Calculated properties

We ran DFT-LDA on Ba4SrCa2 (R-3m) (remark: doubtful: it includes the strain energy of another functional's geometry) and found that its formation energy from the elements is 0.06 eV atom⁻¹.